formula; space group; case; method; remark; surface energy per unit area [J/m2]
(010) Cd4ZnS4Se surface; Imm2; t_film = 4.1 Å; r²SCAN+D3(BJ); -; 0.49
Y4CuIn; P21/m; (001) surface, 8.4 Å film; HSE06; doubtful: it includes the strain energy of another functional's geometry; 1.21
(100) AgCd2AlS4 surface; I-42m; t_film = 8.6 Å; PBEsol; -; 0.68
(110) TiV2Ir surface; Ama2; t_film = 9.8 Å; HSE06; doubtful: it includes the strain energy of another functional's geometry; 3.13
(100) PrCoGe3 surface; I4mm; t_film = 6.4 Å; MACE-MPA-0 (machine-learned potential); -; 1.06
(110) TaPd2Zn surface; P4/mmm; t_film = 6.0 Å; PBEsol; -; 2.14
(11-20) MoRu2Co surface; P-6m2; t_film = 4.0 Å; r2SCAN; -; 2.61
(110) Cs2AgFeCl6 surface; Fm-3m; t_film = 14.3 Å; AM05; "not the ground state; doubtful: it includes the strain energy of another functional's geometry"; 0.19